According to r2SCAN+D3(BJ), paratellurite (tellurium dioxide) has a calculated width of the largest electronic gap close to EF of 3.458 eV and a calculated HOMO-LUMO energy gap ΔEHL of 3.458 eV. Experimentally, it has an optical gap of 3.75 eV (α).
At the rev-vdW-DF2 level, a neutral Ta vacancy in Zr₂TaSe₅Te (P1, triclinic) (36-atom cell, from the pure elements) (remark: doubtful: it includes the strain energy of another functional's geometry) shows a ΔEf of 2.81 eV.
According to PBEsol, Ti₇Fe₅Co (Cm, monoclinic) has an electronic DOS in a window of about ±0.4 eV centered on the Fermi energy of 1.159 states/eV per atom, a degree of spin polarisation around EF of -8.06 %, a maximum atom-resolved spin moment of 1.247 μ_B and a mixing enthalpy with respect to R3̄m Ti₇Co₆ and R3̄m Ti₇Fe₆ of 8.398 meV/atom.
According to BEEF-vdW, CoAgCu6 (P4/mmm) has an electronic DOS in a window of about ±0.4 eV centered on the Fermi energy of 0.627 states/eV per atom, a degree of spin polarisation around EF of -52.88 % and a maximum atom-resolved spin moment of 1.322 μ_B.
According to r2SCAN, the (110) surface of LaAuSn (F-43m) (12.2 Å film) has an average nearest-neighbor distance ⟨dNN⟩ of 2.939 Å, a slab thickness d between the centres of the outermost atoms of 10.01 Å and a min. internuclear distance of 2.862 Å.
At the r2SCAN level, Sc₃Pd₂NiSn₃ (P31m, trigonal) shows an electronic DOS in a window of about ±0.4 eV centered on the Fermi energy of 0.348 states/eV per atom.
At the HSE06 level, a Ti₃Zn₂Ga(110) slab (P4/mmm, tetragonal) (5.9 Å film) (remark: doubtful: it includes the strain energy of another functional's geometry) shows a surface energy per unit area of 1.80 J m⁻².
At the HISS level, Ag5Al (Cmmm) shows an electronic DOS in a window of about ±0.4 eV centered on the Fermi energy of 0.249 states/eV per atom.
At the PBEsol level, ordered In₀.₂Al₀.₈As₀.₄Sb₀.₆ (R3m, rhombohedral) shows an E_f of -0.18 eV per atom.
At the PBEsol level, LaGaN2 (P3121) shows an E_f of -1.02 eV per atom.
At the LDA level, Sb substituting for S in beta-GaS (P63/mmc) (1 in 16) (remark: doubtful) shows a total spin moment per cell of 0.345 μ_B and a maximum atom-resolved spin moment of 0.078 μ_B.
At the TM level, a substitutional Ni impurity at the Co site in CaCo₄Cu₃O₁₂ (Im3̄, cubic) (1 in 8) shows an electronic DOS in a window of about ±0.4 eV centered on the Fermi energy of 0.401 states/eV per atom, a degree of spin polarisation around EF of -8.06 %, a total spin moment per cell of 12.63 μ_B and a maximum atom-resolved spin moment of 1.384 μ_B.